Computed values

With DFT-r2SCAN, we obtain for V8Cr2Mn (C2/m) a cell volume per atom of 13 Å3/atom.

With DFT-r2SCAN, we obtain for Sc<sub>6</sub>AsP<sub>2</sub>Te<sub>3</sub> (C2/m, #12) an absorption cross section per particle volume (C<sub>abs</sub>/V) for a small sphere immersed in water, 400 to 700 nm of 12 μm²/μm³ and an absorption cross section per particle volume (C<sub>abs</sub>/V) for a small sphere immersed in water, 700 to 1350 nm of 9.3 μm²/μm³.

With DFT-HSE06, we obtain for Sr<sub>5</sub>Sb<sub>3</sub>O (I4/mcm, #140) a computed direct gap E<sub>g</sub>^dir of 0.32 eV.

Calculations on Ta<sub>12</sub>O<sub>29</sub>(AsO<sub>4</sub>) (C2, #5) with DFT-r2SCAN yield a D(E<sub>F</sub>) with spin-orbit interaction of 0.17 per eV per atom.

Calculations on anilite (Cu<sub>7</sub>S<sub>4</sub>) with DFT-r2SCAN yield an orbital-resolved DOS at E<sub>F</sub> for Cu 3d (eV⁻¹ per Cu atom) of 0.31 and an orbital-resolved DOS at E<sub>F</sub> for S 3p (eV⁻¹ per S atom) of 0.48.

Calculations on Mn4InGaC2 (P-6m2) with DFT-r2SCAN yield a bulk modulus B of 147 GPa.

Calculations on Sr<sub>3</sub>Pd<sub>3</sub>Cu<sub>2</sub> (Cmcm, #63) with DFT-r2SCAN yield a V<sub>zz</sub>(Cu) of 1.99 ×10²¹ V/m², a η<sub>Q</sub>(Cu) of 0.11, a Cu quadrupolar coupling constant C<sub>Q</sub> (absolute value) of 10.6 MHz and a highest nuclear quadrupole resonance frequency of copper of 5.31 MHz.

With DFT-HSE06, we obtain for CoGaAlO4 (P41) a computed band-gap energy of 3.6 eV.

Calculations on Ga<sub>8</sub>Al (P-1, #2) with DFT-r2SCAN yield a hyperbolic bandwidth of 0.00 eV and a mean imaginary dielectric constant ε₂ due to interband transitions at wavelengths of 800 to 2500 nm of 74.

Calculations on K2PbZn2Se4 (C2/m) with r²SCAN+rVV10 yield an electron effective mass for density of states calculations of 1.2 m_0, a CB effective density of states at 300 K of 3.3e+19 cm⁻³, a ΔE to next CB of 0.04 eV, a hole effective mass m<sub>h</sub>* of 0.84 m_0, a m*<sub>DOS</sub>,h of 3.0 m_0 and an effective density of states in the valence band at 300 K of 1.3e+20 cm⁻³.

With DFT-r2SCAN, we obtain for KNaCuP<sub>2</sub>O<sub>7</sub> (P2<sub>1</sub>/c, #14) a cell volume per atom of 14 Å3/atom.

Calculations on Ni<sub>5</sub>Pt<sub>7</sub> (P-1, #2) with DFT-r2SCAN yield a Pt spin moment magnitude (with SOC) of 0.33 Bohr magnetons and a total spin moment M<sub>spin</sub> with spin–orbit coupling (SOC) of 6.64 μB per formula unit.

Calculations on Hf<sub>3</sub>Ti<sub>2</sub>Sn<sub>3</sub> (P6<sub>3</sub>/mcm, #193) with DFT-r2SCAN yield a C<sub>11</sub> of 214 GPa, a C<sub>12</sub> of 124 GPa, a C<sub>13</sub> of 47.2 GPa, a C<sub>33</sub> of 253 GPa and a C<sub>44</sub> of 55.4 GPa.

With DFT-r2SCAN, we obtain for Cu<sub>3</sub>Ga<sub>4</sub> (C2/m, #12) an avg. Bader vol. (Cu) of 13.5 Å^3 and an avg. Bader vol. (Ga) of 16.1 Å^3.

Calculations on Ba<sub>6</sub>Bi<sub>2</sub>PN (P2<sub>1</sub>/c, #14) with r²SCAN+rVV10 yield a computed band-gap energy of 0.8 eV.

Calculations on WNi<sub>5</sub>Pt<sub>6</sub> (Immm, #71) with DFT-r2SCAN yield an avg. Bader vol. (W) of 12.2 Å^3, an avg. Bader vol. (Ni) of 10.1 Å^3 and an avg. Bader vol. (Pt) of 16.4 Å^3.